1. O interstitial near the amorphous HfO₂/amorphous In₃GaZn₂O₈ interface, 0.4 Å into the amorphous In3GaZn2O8 from interface 1, bonded to 1 Hf + 1 O + 2 Zn at charge 0, bonded to 2 In + 2 Zn at charge -2: HSE (remark: one site in one model; the glass itself may hold the carrier; not converged with the cell's size; this method missed its lab check) Fermi level above the amorphous In₃GaZn₂O₈ VBM at which charge states 0 and -2 have equal formation energy 1.50 eV, thermodynamic transition level (0/-2), energy below the conduction band minimum of amorphous In₃GaZn₂O₈ 0.76 eV, Fermi level above the amorphous HfO₂ VBM at which charge states 0 and -2 have equal formation energy 1.91 eV, thermodynamic transition level (0/-2), energy below the conduction band minimum of amorphous HfO₂ 3.65 eV
2. α-cristobalite SiO₂(101) with 4.9 × 10¹⁴ F atoms per cm², ligand transfer F* + Si(CH3)3(NMe2) → NMe2* + SiF(CH3)3, which hands NMe2 to a top Si atom (originally bonded to 3 O and 1 F), 1.63 nm² supercell: RPBE//r2SCAN+rVV10 (remark: not checked against measurements) E_ads of the reactant prior to reaction (more negative = stronger binding) 0.91 eV, ΔE (separated reactants → separated products) -0.21 eV, energy of the adsorbed product state with respect to the separated reactants 0.09 eV, energy change on desorption of the gaseous product -0.30 eV
3. pseudomorphic V overlayer on single-layer MoS₂: r2SCAN+rVV10 (remark: this method missed its lab check on wetting) formation energy per atom of monolayer 1 relative to the unstrained bulk metal (negative = wetting) 1.49 eV, layer 2 addition energy per atom, relative to the equilibrium bulk metal 0.05 eV, layer 3 addition energy per atom, relative to the equilibrium bulk metal 0.46 eV, γ(1 ML/substrate) − γ(bare substrate), with μ_metal = E_bulk 2.74 J/m², E_b per atom at 1 ML vs. free atoms (positive = bound) 3.42 eV
4. ferroelectric orthorhombic HfO₂, interstitial O, charge +1, spin 1/2, about C1 symmetry, nucleus: O with 1 O at 1.32 Å and 3 Hf at 2.15 to 2.85 Å, part of the defect, 1.32 Å from the atom with the most spin: HSE (remark: this charge is never the stable one; the electron may be partly the host's own) p-orbital spin population in the atom's PAW sphere 0.296 electrons
5. 3C-SiC, Sr on the C site, [defect] = 1×10²⁰ cm⁻³, q = +4, ignoring scattering from mobile carriers: PBEsol (partly with r2SCAN force constants) + T-matrix and Boltzmann transport (remark: the same calculation in r2SCAN missed its lab check on dopants that give free carriers; the defect's scattering is probably a little low; from a small supercell, whose images affect the defect strongly; rough, as an atom is too loosely held to be harmonic) κ_L reduction at room temperature 67 %, added lattice thermal resistivity Δ(1/κ_L) at room temperature 4.1 m K/kW
6. the gas-phase dissociation SnMe3(NHtBu) → SnMe2(NHtBu) + CH3: B2GP-PLYP-D3(BJ)//ωB97X-D3(BJ) (remark: not checked against measurements) bond dissociation energy at 0 K 2.78 eV
7. Al₃Nb in I4/mmm, random distribution of interstitial oxygen, D0₂₂ structure, 12.0 defects per 100 lattice sites: GGA-PBEsol typical nearest-neighbor distance d(O–O) 2.52 Å, typical d_NN(O→Nb) 2.20 Å, typical d_NN(O→Al) 1.88 Å, typical nearest-neighbor distance d(Nb–Nb) 3.82 Å, typical d_NN(Nb→Al) 2.70 Å, typical nearest-neighbor distance d(Al–Al) 2.68 Å
8. clean Si(001)-(2×1) surface, band of the Si-H stretch of SiH bonded to three Si (one mode per cell) at the reacting site after the step SiH3CH3(g) → SiH2CH3* + H* (at the two atoms of one dimer (bare Si and bare Si)), 2.4 nm² surface cell: GGA-PBEsol (remark: not checked against measurements; the product may have lower forms; rough, from few k-points) infrared intensity per cell, sum of the two in-plane polarizations 9.7 km/mol
9. aqueous complexation of [ReO₂(O₂)(OH)(H₂O)] by H₂O₂ to produce [ReO₃(HO₂)(H₂O₂)(H₂O)], ligand, in any protonation state: peroxide: ωB97M-V/SMD//B3LYP-D4 with 12 explicit outer waters plus a DLPNO-CCSD(T) correction found without them (remark: not checked against measurements, and ωB97M-V/SMD's mean absolute error on binding constants is 1.8 log units; a species may have a lower form; a species often fell apart among outer waters) decimal logarithm of the equilibrium constant K at 25 °C 2.0
10. bare (111) face of copper, reaction MoO2Cl2 → MoO2Cl* + Cl* at a full inhibitor layer of ethanol (bound by EtOH → C2H5O* + ½ H2; 4.7 per nm²), surface cell area 1.48 nm²: r2SCAN+rVV10 length of the reacting Mo–Cl bond in the transition-state structure 3.02 Å, length of the reacting Mo–Cu bond in the transition-state structure 2.87 Å, length of the reacting Cl–Cu bond in the transition-state structure 2.46 Å
11. slab model of the orthorhombic Pca21 Hf₀.₅Zr₀.₅O₂ (011) surface (free-standing, 8 cation layers), polarized along c, alternating planes of hafnium and zirconium, ion pairs added at 1 per 37 Å², F⁻ on the positive face and H⁺ on the negative face: r2SCAN+rVV10 (remark: not checked against measurements) average M–O_2c bond length on the negative polar face 2.06 Å, average partial charge (Bader) of O with cation coordination number 2 at the negative polar surface -1.32 e, average M–O_3c bond length on the negative polar face 2.12 Å, average partial charge (Bader) of O with cation coordination number 3 at the negative polar surface -1.32 e, average M–OH distance for OH bridging 2 metal centers on the P− side 2.21 Å, average QTAIM charge of OH with 2 cation neighbors at the surface with negative polarization charge -0.71 e
12. solid Ti(C8H11)Br3 (C8H11 has SMILES Cc1cc[c-](C)c1C), P1̄ molecular crystal with 2 formula units in the primitive unit cell: PBE0-D4//rev-vdW-DF2 (remark: the same calculation in rev-vdW-DF2 missed its lab check on differences between like compounds) energy of sublimation in the static-lattice approximation 97.5 kJ mol⁻¹, ΔH_sub(298 K) 93.4 kJ mol⁻¹, D4 dispersion contribution to the static sublimation energy 91.3 kJ mol⁻¹
13. wurtzite AlN, vacant N site, charge +3, atom: N with 5 Al at 1.93 to 2.20 Å, 4.8 Å from the defect: r²SCAN ground-state q_Bader(N) -2.43 e, defect-induced change in the Bader charge on nitrogen -0.03 e
14. (Ca, Nb)-codoped t-ZrO₂ (P42/nmc) with dopants on 3.12% and 6.25% of cation sites, respectively, unstressed, disorder represented by a single Zr₂₉Nb₂CaO₆₄ quasirandom cell: r2SCAN+rVV10 (remark: not checked against measurements) isotropic aggregate bulk modulus, (K_V + K_R)/2 183 GPa, Hill shear modulus, G_H 64 GPa
15. amorphous InGaZnO_x (In/Ga/Zn molar ratio 2/2/1), O atom (bonded to 2 In and 1 Ga; 2.74 Å from the defect) at interstitial H (charge -1; as a hydroxyl; nearest metals Zn at 2.5 Å, In at 2.6 Å, In at 2.6 Å, Zn at 2.9 Å and Ga at 3.0 Å): HSE06 on r2SCAN geometries (remark: such values missed their lab check; a learned potential made the glass; metals trap two of the electrons, and in HSE06 such forms are almost never as stable as charge +1; includes a lasting rearrangement of the glass) nuclear quadrupole coupling constant C_Q of ¹⁷O 5.28 MHz
16. Re₂SbO₆ in C2/c, structure optimized with r2SCAN, axes chosen so that a > c > b: PBEsol + Boltzmann transport with a constant mean free path (remark: the same calculation in r2SCAN missed its lab check; so anisotropic that a polycrystal's value can lie far from the mean) direction-averaged ordinary low-field Hall coefficient R_H at 295 K (negative for electrons) -6.81 ×10⁻¹⁰ m³/C